[rVV10] YCo2Ni2Sn in Cmmm: net magnetization = 0.33 Bohr magnetons per atom